{"formula": "Tb3WO6(BO3)", "sg": "P63", "case": "W on Tb's site, in the growth that favours it most", "xc": "r2SCAN with HSE06 band edges", "defect formation enthalpy with the Fermi energy at midgap [eV]": -0.65}
{"formula": "CuNb13O33", "sg": "C2/m", "case": "Cl on O's site, site 4i at 0.2 0 0.53, in the growth that favours it most", "xc": "r2SCAN with HSE06 band edges", "remark": "further charges may be stable; By its imaginary polar vibration the perfect crystal would distort at 0 K, and these numbers are for the undistorted form", "defect formation enthalpy with the Fermi energy at midgap [eV]": 1.53}
{"formula": "GaAlN₂", "sg": "Pmc2₁", "case": "substitutional Mg on the Ga site (MgGa), at the allowed chemical potentials that minimize its formation energy", "xc": "r2SCAN with HSE06 band edges", "remark": "further charges may be stable", "defect formation enthalpy with the Fermi energy at midgap [eV]": 0.72}
{"formula": "Mg₆ZrO₈", "sg": "Fm3̄m", "case": "substitutional Nb on the Zr site (NbZr), at the allowed chemical potentials that minimize its formation energy", "xc": "r2SCAN with HSE06 band edges", "remark": "The perfect crystal gains by a distortion that a defect or a carrier set off in another calculation, so it is probably unstable at 0 K, and these numbers are for the undistorted form", "defect formation enthalpy with the Fermi energy at midgap [eV]": -1.42}
{"formula": "Ba₆SnNb₄O₁₈", "sg": "R3̄m", "case": "Nb-on-Sn antisite (NbSn), at the allowed chemical potentials that minimize its formation energy", "xc": "r2SCAN with HSE06 band edges", "remark": "further charges may be stable", "defect formation enthalpy with the Fermi energy at midgap [eV]": -0.85}
{"formula": "K₂GeF₆", "sg": "P3̄m1", "case": "substitutional Sb on the Ge site (SbGe), at the allowed chemical potentials that minimize its formation energy", "xc": "r2SCAN with HSE06 band edges", "defect formation enthalpy with the Fermi energy at midgap [eV]": -0.30}
{"formula": "Ga₇AlO₁₂", "sg": "P1̄", "case": "substitutional Cl on the O site (ClO), Wyckoff 2i, x = 0.2, y = 0.47, z = 0.7, growth conditions giving the defect its lowest formation energy", "xc": "r2SCAN with HSE06 band edges", "remark": "further charges may be stable", "defect formation enthalpy with the Fermi energy at midgap [eV]": 0.30}
{"formula": "Bi₁₂GeO₂₀", "sg": "I23", "case": "substitutional Al on the Ge site (AlGe), at the allowed chemical potentials that minimize its formation energy", "xc": "r2SCAN with HSE06 band edges", "defect formation enthalpy with the Fermi energy at midgap [eV]": 0.25}
{"formula": "TeO₃", "sg": "R3̄c", "case": "Cu interstitial defect (Cuᵢ), equilibrated with the crystal's decomposition phases", "xc": "r2SCAN with HSE06 band edges", "remark": "further charges may be stable", "defect formation enthalpy with the Fermi energy at midgap [eV]": -0.39}
{"formula": "ZrTiO4", "sg": "P2/c", "case": "Cl on O's site, site 4g at 0.24 0.08 0.59, in the growth that favours it most", "xc": "r2SCAN with HSE06 band edges", "remark": "further charges may be stable", "defect formation enthalpy with the Fermi energy at midgap [eV]": 0.97}
{"formula": "α-CaAlF₅", "case": "substitutional Ti on the Al site (TiAl), at the allowed chemical potentials that minimize its formation energy", "xc": "r2SCAN with HSE06 band edges", "defect formation enthalpy with the Fermi energy at midgap [eV]": -0.04}
{"formula": "Pd(NO₃)₂", "sg": "P2₁/c", "case": "substitutional Gd on the Pd site (GdPd), equilibrated with the crystal's decomposition phases", "xc": "r2SCAN+rVV10 with HSE06 band edges", "defect formation enthalpy with the Fermi energy at midgap [eV]": 2.53}
{"formula": "YSc3O6", "sg": "Ia-3", "case": "Mg on Sc's site, in the growth that favours it most", "xc": "r2SCAN with HSE06 band edges", "defect formation enthalpy with the Fermi energy at midgap [eV]": 0.12}
{"formula": "palmierite-type Ba₃(PO₄)₂", "case": "substitutional Na on the Ba site (NaBa), 6c site at fractional coordinates (0, 0, 0.21), growth optimized for forming this defect", "xc": "r2SCAN with HSE06 band edges", "defect formation enthalpy with the Fermi energy at midgap [eV]": -1.07}
{"formula": "LiVO₂(TeO₃)", "sg": "P2₁2₁2₁", "case": "substitutional Mo on the vanadium site (Mo_V), at the allowed chemical potentials that minimize its formation energy", "xc": "r2SCAN with HSE06 band edges", "remark": "further charges may be stable", "defect formation enthalpy with the Fermi energy at midgap [eV]": -0.08}
{"formula": "Ba₃AlF₉", "sg": "Pnma", "case": "Al interstitial (Alᵢ), at the allowed chemical potentials that minimize its formation energy", "xc": "r2SCAN with HSE06 band edges", "remark": "further charges may be stable", "defect formation enthalpy with the Fermi energy at midgap [eV]": -1.37}
{"formula": "Ba₂TmNbO₆", "sg": "Fm3̄m", "case": "Ba-on-Tm antisite (BaTm), at the allowed chemical potentials that minimize its formation energy", "xc": "r2SCAN with HSE06 band edges", "remark": "further charges may be stable", "defect formation enthalpy with the Fermi energy at midgap [eV]": 1.41}
{"formula": "Mg₆SnO₈", "sg": "Fm3̄m", "case": "Mg-on-Sn antisite (MgSn), at the allowed chemical potentials that minimize its formation energy", "xc": "r2SCAN with HSE06 band edges", "remark": "further charges may be stable; The perfect crystal gains by a distortion that a defect or a carrier set off in another calculation, so it is probably unstable at 0 K, and these numbers are for the undistorted form", "defect formation enthalpy with the Fermi energy at midgap [eV]": 1.21}
{"formula": "BaGe₄O₉", "sg": "P321", "case": "substitutional Fe on the Ge site (FeGe), Wyck. 1a, frac. coords. 0 0 0, most defect-favoring growth limit", "xc": "r2SCAN with HSE06 band edges", "remark": "further charges may be stable", "defect formation enthalpy with the Fermi energy at midgap [eV]": 0.85}
{"formula": "AgGeSbO5", "sg": "C2/c", "case": "V on Sb's site, in the growth that favours it most", "xc": "r2SCAN with HSE06 band edges", "defect formation enthalpy with the Fermi energy at midgap [eV]": 0.98}
{"formula": "CdInPS", "sg": "R3m", "case": "substitutional Mn on the In site (MnIn), at the allowed chemical potentials that minimize its formation energy", "xc": "r2SCAN+rVV10 with HSE06 band edges", "remark": "further charges may be stable", "defect formation enthalpy with the Fermi energy at midgap [eV]": 1.14}
{"formula": "ZnMo₂O₇", "sg": "P2₁", "case": "substitutional Al on the Zn site (AlZn), at the allowed chemical potentials that minimize its formation energy", "xc": "r2SCAN with HSE06 band edges", "remark": "further charges may be stable", "defect formation enthalpy with the Fermi energy at midgap [eV]": 0.02}
{"formula": "LiGeBO₄", "sg": "I4̄", "case": "Ge-on-B antisite (GeB), at the allowed chemical potentials that minimize its formation energy", "xc": "r2SCAN with HSE06 band edges", "defect formation enthalpy with the Fermi energy at midgap [eV]": 0.71}
{"formula": "HgCd₇Te₈", "sg": "F4̄3m", "case": "substitutional Mn on the Cd site (MnCd), 24g position, fractional coordinates 0.0, 0.25, 0.25, growth environment where the defect forms most readily", "xc": "r2SCAN+rVV10 with HSE06 band edges", "defect formation enthalpy with the Fermi energy at midgap [eV]": 0.08}